Task: estimate the r²SCAN+rVV10 result for Pb3In3Tb2 [No. 47].
Answer: heat of formation -0.48 eV/atom

Q: What does r²SCAN+rVV10 give for SnTi3C2 MAX phase?
A: The magnetic moment is 0.00 Bohr magnetons per atom.